First-principles data

Si in Fd3̄m, Si recoil, E_PKA = 15.7 eV, one run, T = 0 K, 144 atoms, CN = 4 (Si), initial velocity along [0.03 -1 0.37], 43° off the PKA→bonded neighbor vector, impact parameter b = 1.2 Å to Si 4.3 Å ahead by PBEsol on r²SCAN geometries (remark: not checked against measurements) → max. PE over trajectory frames (perfect lattice taken as zero) 11.45 eV
C in Fd-3m, recoiling C atom, bonded to 4 C, 184-atom cell at 0 K, kicked about 3° off [100], 52° from pointing at a bonded neighbour, on a line that passes 0.2 Å from the C atom 3.5 Å ahead, one trajectory after a recoil of 32.6 eV by PBEsol on r²SCAN geometries (remark: not checked against measurements) → max. PE over trajectory frames (perfect lattice taken as zero) 28.10 eV
ordered Si₀.₅Ge₀.₅ in F4̄3m, Ge recoil, single 13.1 eV recoil event, 4 Si nearest neighbours, 144-atom supercell at 0 K, initial velocity ~3° from [111] and 68° from the vector to one of those neighbours, aimed to miss the Si atom 4.1 Å ahead by 2.1 Å by PBEsol on r²SCAN geometries (remark: not checked against measurements) → max. PE over trajectory frames (perfect lattice taken as zero) 8.45 eV
SiC in P6₃mc, Si recoil, polytype 4H, site: one of the inequivalent positions, coordination: 4 C, cell: 192 atoms at 0 K, recoil: ≈3° off a bond axis and away from that neighbor, angle to closest bond direction: 69°, angle to c: 69°, impact parameter: 1.6 Å to C lying 3.2 Å ahead, recoil energy: 24.8 eV, one run by r²SCAN molecular dynamics → E_pot(t = 3.45 fs) − E_pot(perfect crystal) 1.79 eV, E_pot(t = 5.18 fs) − E_pot(perfect crystal) 3.28 eV, E_pot(t = 7.87 fs) − E_pot(perfect crystal) 5.52 eV, E_pot(t = 11.68 fs) − E_pot(perfect crystal) 9.05 eV, E_pot(t = 17.05 fs) − E_pot(perfect crystal) 13.22 eV, E_pot(t = 25.52 fs) − E_pot(perfect crystal) 15.31 eV
magnesium oxide MgO in Fm3̄m, Mg recoil, 39.1 eV PKA bonded to 6 O, 184-atom supercell, 0 K, recoil along [-0.03 0.87 1], 41° from the direction to a bonded neighbor, impact parameter 0.2 Å relative to the Mg atom 3.0 Å ahead, single trajectory by r2SCAN (remark: not checked against measurements) → max. PE over trajectory frames (perfect lattice taken as zero) 24.55 eV
hafnium oxide HfO₂, O recoil, monoclinic baddeleyite structure, axes a < b < c, β = 99°, bonded to 3 Hf, 192-atom cell at 0 K, kicked about 3° off the line of one of its bonds, towards that neighbour, 3° from pointing at a bonded neighbour, 68° from the c axis, on a line that passes 0.1 Å from the Hf atom 2.0 Å ahead, one trajectory after a recoil of 35.7 eV by r²SCAN molecular dynamics (remark: the pseudopotentials are a few % off in the closest collision) → E_pot(t = 2.71 fs) − E_pot(perfect crystal) 6.80 eV, E_pot(t = 3.82 fs) − E_pot(perfect crystal) 17.59 eV, E_pot(t = 5.66 fs) − E_pot(perfect crystal) 32.87 eV, E_pot(t = 8.57 fs) − E_pot(perfect crystal) 5.95 eV, E_pot(t = 12.55 fs) − E_pot(perfect crystal) 1.60 eV, E_pot(t = 18.55 fs) − E_pot(perfect crystal) 13.49 eV
Ge in Fd3̄m, Ge recoil, E_PKA = 14.3 eV, one run, T = 0 K, 144 atoms, CN = 4 (Ge), initial velocity along [-1 -0.32 -0.49], 54° off the PKA→bonded neighbor vector, impact parameter b = 0.6 Å to Ge 4.7 Å ahead by RPBE on r²SCAN geometries (remark: not checked against measurements) → max. PE over trajectory frames (perfect lattice taken as zero) 10.38 eV
aluminum oxide Al₂O₃, O recoil, α-Al2O3 structure type, 4 coordinating Al atoms, supercell of 190 atoms at 0 K, launched along [-0.2 -0.8 1 -0.17] with 24.8 eV of kinetic energy, 61° from the vector to a coordinating atom, Al atom 3.1 Å ahead lying 0.9 Å off the recoil line, individual trajectory by r²SCAN molecular dynamics → E_pot(t = 28.36 fs) − E_pot(perfect crystal) 17.31 eV, E_pot(t = 43.68 fs) − E_pot(perfect crystal) 19.66 eV, E_pot(t = 61.85 fs) − E_pot(perfect crystal) 19.29 eV, E_pot(t = 95.3 fs) − E_pot(perfect crystal) 17.43 eV, E_pot(t = 140.3 fs) − E_pot(perfect crystal) 16.71 eV, E_pot(t = 207.8 fs) − E_pot(perfect crystal) 15.74 eV
Si₃N₄, N recoil, β-Si₃N₄ structure, PKA off the threefold axes with 3 Si neighbors, 182-atom supercell, 0 K, recoil direction [-0.03 -0.1 0.13 1], 60° from the direction to a bonded neighbor, impact parameter 0.3 Å with the Si atom 3.4 Å ahead, single trajectory, PKA energy 56.3 eV by r²SCAN molecular dynamics → E_pot(t = 293.67 fs) − E_pot(perfect crystal) 21.63 eV
SiO₂, O recoil, 180-atom α-quartz-type supercell at 0 K, 39.1 eV transferred to a primary knock-on atom with 2 bonded Si neighbors, impulse tilted approx. 3° from [112̄0] and 22° from the direction toward one of them, O atom at forward distance 4.9 Å and perpendicular distance 0.3 Å, individual trajectory by r²SCAN molecular dynamics → E_pot(t = 27.45 fs) − E_pot(perfect crystal) 21.02 eV, E_pot(t = 41.8 fs) − E_pot(perfect crystal) 26.49 eV, E_pot(t = 63.34 fs) − E_pot(perfect crystal) 26.93 eV, E_pot(t = 93.04 fs) − E_pot(perfect crystal) 24.51 eV, E_pot(t = 138.47 fs) − E_pot(perfect crystal) 22.63 eV, E_pot(t = 207.78 fs) − E_pot(perfect crystal) 21.76 eV